Simulation summary

4H-SiC crystal grown in hydrogen (10^−1 bar, 2100 °C, anion share 1) with Al incorporated at 10^20 cm⁻³ by VASP (PBEsol) (remark: hydrogen from H2 or its compound with the anion, whichever gives it the lower chemical potential) → log₁₀ of the hole density in cm⁻³ 19.40, acceptor level measured from the valence-band edge 0.160 eV, log₁₀ solid solubility (cm⁻³) 20.62, supersaturation (μ − μ_sat) -0.607 eV
GaP:Be (N_Be = 10^17.1 cm⁻³, T_growth = 750 °C, anion share = 0.69) by our DFT code (r2SCAN) → log₁₀ of the hole density in cm⁻³ 17.07, supersaturation (μ − μ_sat) -0.907 eV
GaSe:Zn (N_Zn = 10^17.45 cm⁻³, T_growth = 750 °C, anion share = 1) by our DFT code (r2SCAN) → log₁₀ of the hole density in cm⁻³ 16.91, log₁₀ solid solubility (cm⁻³) 17.93, supersaturation (μ − μ_sat) -0.175 eV
MoS2, doped with 10^20.3 cm⁻³ Nb, grown at 700 °C with anion share 0.85 by our DFT code (r2SCAN) → log₁₀ of the hole density in cm⁻³ 20.30, acceptor level measured from the valence-band edge 0.0980 eV, supersaturation (μ − μ_sat) -0.178 eV